When a Ga atom (bonded to 4 O; to 5 O without the defect; 2.81 Å from the defect) at interstitial H (charge -1; as a hydroxyl; nearest metals Ga at 2.4 Å, In at 2.7 Å, Ga at 2.8 Å, Ga at 3.1 Å and Ga at 3.2 Å) in a-In-Ga-O (cation ratio In:Ga = 1:2) is calculated with HSE06 on r2SCAN geometries (remark: such values missed their lab check; a learned potential made the glass; metals trap two of the electrons, and in HSE06 such forms are almost never as stable as charge +1; includes a lasting rearrangement of the glass), the ⁷¹Ga NMR quadrupolar coupling parameter C_Q is 14.2 MHz.